First-principles data

Calculations on Mg<sub>2</sub>ZrIn<sub>5</sub> (space group I4/mmm) with r²SCAN (remark: elastically unstable) yield a volumetric mass density of 6.42 g/cm3.